{"compound": "C₁₀H₆B₂F₄N₄", "space_group": "C2/m, No. 12", "method": "LDA", "conduction-band effective mass [m₀]": 3.45}
{"compound": "TiW₂O₈", "space_group": "P3̄m1, No. 164", "method": "LDA+U", "conduction-band effective mass [m₀]": 0.83}
{"compound": "C₂₀H₁₀N₂", "space_group": "P1̄, No. 2", "system": "P = 6 GPa", "method": "r2SCAN+D4", "remark": "doubtful: the cell isn't fully relaxed", "conduction-band effective mass [m₀]": 1.84}
{"compound": "chalcopyrite CdSiAs₂", "space_group": "I4̄2d, No. 122", "system": "[001] axis strained uniaxially by -1%", "method": "r²SCAN", "conduction-band effective mass [m₀]": 0.08}
{"compound": "fcc Ar", "method": "rVV10", "conduction-band effective mass [m₀]": 0.54, "expt.": "electron mass 0.5 m_e (solid, from Wannier series of Xe impurity, impurity exciton spectra)"}
{"compound": "Au₃AsSe₃", "space_group": "R3c, No. 161", "method": "PBEsol", "conduction-band effective mass [m₀]": 0.21}
{"compound": "WMoAs2Br2", "space_group": "P3m1", "system": "+2% biaxial strain in the (0001) plane, other dimensions held", "method": "vdW-DF", "conduction-band effective mass [m₀]": 0.62}
{"compound": "Ag2LaSbTe3S", "space_group": "Pm", "system": "on the lattice of Na2LaSbTe3S", "method": "PBEsol", "conduction-band effective mass [m₀]": 0.30}